{"formula": "Hf6NiSe2", "sg": "P-62m", "case": "(10-10) surface, 12.7 Å film", "xc": "PBEsol+DMFT", "highest long-lived on-site d-electron moment in the paramagnetic (PM) phase [μ_B]": 0.048, "max. instantaneous d moment [μ_B]": 1.079, "ratio of the quasiparticle effective mass to the band mass": 1.018}
{"formula": "Cu2MgO4", "sg": "No. 74", "case": "neutral O vacancy defect (Vac(O)) (next to 3 Cu and 1 Mg), 28-atom cell", "xc": "PBEsol+DMFT", "highest long-lived on-site d-electron moment in the paramagnetic (PM) phase [μ_B]": 0.836, "max. instantaneous d moment [μ_B]": 1.007}
{"formula": "CoFeSb2Ti2", "sg": "No. 115", "case": "Nb-for-Ti substitution (Nb(Ti)), 1 in 8", "xc": "PBEsol+DMFT", "highest long-lived on-site d-electron moment in the paramagnetic (PM) phase [μ_B]": 0.701, "max. instantaneous d moment [μ_B]": 1.776}
{"formula": "CoGeTe", "sg": "Pbca", "case": "neutral Ge vacancy, 24-atom cell", "xc": "PBEsol+DMFT", "highest long-lived on-site d-electron moment in the paramagnetic (PM) phase [μ_B]": 0.921, "max. instantaneous d moment [μ_B]": 1.570}
{"formula": "Nb4W3", "sg": "C2/m", "xc": "PBEsol+DMFT", "highest long-lived on-site d-electron moment in the paramagnetic (PM) phase [μ_B]": 0.058, "max. instantaneous d moment [μ_B]": 1.713, "ratio of the quasiparticle effective mass to the band mass": 1.049}
{"formula": "F6HgRh", "sg": "No. 148", "case": "neutral Hg interstitial (Hg(i)), 32-atom cell", "xc": "PBEsol+DMFT", "remark": "doubtful: the result may have an error that comes from the set-up or the analysis", "highest long-lived on-site d-electron moment in the paramagnetic (PM) phase [μ_B]": 0.024, "max. instantaneous d moment [μ_B]": 0.875}
{"formula": "Co4Cu3Ni", "sg": "No. 166", "case": "neutral Ni vacancy defect (Vac(Ni)), 32-atom cell", "xc": "PBEsol+DMFT", "highest long-lived on-site d-electron moment in the paramagnetic (PM) phase [μ_B]": 1.068, "max. instantaneous d moment [μ_B]": 1.673}
{"formula": "CrGa2Ir", "sg": "No. 225", "xc": "PBEsol+DMFT", "highest long-lived on-site d-electron moment in the paramagnetic (PM) phase [μ_B]": 3.186, "max. instantaneous d moment [μ_B]": 3.482}
{"formula": "CsLiMnTe2", "sg": "I-4m2", "case": "Ga substituting for Mn, 1 in 5", "xc": "PBEsol+DMFT", "remark": "not the ground state", "highest long-lived on-site d-electron moment in the paramagnetic (PM) phase [μ_B]": 4.799, "max. instantaneous d moment [μ_B]": 4.820}
{"formula": "Cu2Sb-type AlGeMn", "sg": "No. 129", "case": "In-for-Ge substitution (In(Ge)), 1 in 8", "xc": "PBEsol+DMFT", "highest long-lived on-site d-electron moment in the paramagnetic (PM) phase [μ_B]": 2.195, "max. instantaneous d moment [μ_B]": 2.743}
{"formula": "(11-20)-oriented MnNiSn surface", "sg": "No. 194", "case": "6.5 Å film", "xc": "PBEsol+DMFT", "highest long-lived on-site d-electron moment in the paramagnetic (PM) phase [μ_B]": 3.761, "max. instantaneous d moment [μ_B]": 3.860}
{"formula": "Mn3O6W", "sg": "No. 148", "xc": "PBEsol+DMFT", "remark": "not the ground state", "highest long-lived on-site d-electron moment in the paramagnetic (PM) phase [μ_B]": 4.825, "max. instantaneous d moment [μ_B]": 4.843}
{"formula": "GaPt9V2", "sg": "No. 123", "case": "Ni-for-Pt substitution (Ni(Pt)) (site 1 of 4), 11.1% Ni", "xc": "PBEsol+DMFT", "highest long-lived on-site d-electron moment in the paramagnetic (PM) phase [μ_B]": 1.101, "max. instantaneous d moment [μ_B]": 2.095}
{"formula": "(0001)-oriented CoIr2Ti4 surface", "sg": "No. 166", "case": "13.8 Å film", "xc": "PBEsol+DMFT", "highest long-lived on-site d-electron moment in the paramagnetic (PM) phase [μ_B]": 0.551, "max. instantaneous d moment [μ_B]": 1.642, "ratio of the quasiparticle effective mass to the band mass": 1.490}
{"formula": "Mn6Co5Pt", "sg": "Immm", "xc": "PBEsol+DMFT", "highest long-lived on-site d-electron moment in the paramagnetic (PM) phase [μ_B]": 3.347, "max. instantaneous d moment [μ_B]": 3.547}
{"formula": "Co6FeMn5", "sg": "No. 65", "xc": "PBEsol+DMFT", "highest long-lived on-site d-electron moment in the paramagnetic (PM) phase [μ_B]": 3.256, "max. instantaneous d moment [μ_B]": 3.481}
{"formula": "NiCu4", "sg": "I4/m", "xc": "PBEsol+DMFT", "highest long-lived on-site d-electron moment in the paramagnetic (PM) phase [μ_B]": 0.131, "max. instantaneous d moment [μ_B]": 0.959, "ratio of the quasiparticle effective mass to the band mass": 1.344}
{"formula": "Ba2Nb5O9", "sg": "P4/mmm", "case": "Rb substituting for Ba, 1 in 4", "xc": "PBEsol+DMFT", "highest long-lived on-site d-electron moment in the paramagnetic (PM) phase [μ_B]": 0.141, "max. instantaneous d moment [μ_B]": 1.547}
{"formula": "PdNiIn4", "sg": "Fmmm", "case": "neutral Pd vacancy, 24-atom cell", "xc": "PBEsol+DMFT", "highest long-lived on-site d-electron moment in the paramagnetic (PM) phase [μ_B]": 0.055, "max. instantaneous d moment [μ_B]": 0.962}
{"formula": "Nb4CrFeB4", "sg": "P4/m", "xc": "PBEsol+DMFT", "highest long-lived on-site d-electron moment in the paramagnetic (PM) phase [μ_B]": 1.475, "max. instantaneous d moment [μ_B]": 2.114}
{"formula": "C15 Co2Zr", "sg": "No. 227", "case": "neutral Zr vacancy defect (Vac(Zr)), 24-atom cell", "xc": "PBEsol+DMFT", "highest long-lived on-site d-electron moment in the paramagnetic (PM) phase [μ_B]": 0.351, "max. instantaneous d moment [μ_B]": 1.503}
{"formula": "N6TiVW4", "sg": "No. 6", "xc": "PBEsol+DMFT", "highest long-lived on-site d-electron moment in the paramagnetic (PM) phase [μ_B]": 0.206, "max. instantaneous d moment [μ_B]": 1.737}
{"formula": "FeLaO3", "sg": "No. 74", "case": "S-for-O substitution (S(O)) (5-fold site), 16.7% S", "xc": "PBEsol+DMFT", "highest long-lived on-site d-electron moment in the paramagnetic (PM) phase [μ_B]": 4.657, "max. instantaneous d moment [μ_B]": 4.688}
{"formula": "AlFeGaTa6", "sg": "No. 174", "xc": "PBEsol+DMFT", "highest long-lived on-site d-electron moment in the paramagnetic (PM) phase [μ_B]": 0.124, "max. instantaneous d moment [μ_B]": 1.726, "ratio of the quasiparticle effective mass to the band mass": 1.049}